According to r2SCAN+rVV10//rev-vdW-DF2, solid Zn2(S2CNEt2)2(Et)2 (molecular solid, space group: P21/c, formula units per primitive cell: 2) (remark: the same calculation in rev-vdW-DF2 missed its lab check on differences between like compounds; melting and decomposition are ignored) has a log₁₀(P_sat/Pa) at 100 °C of -0.6.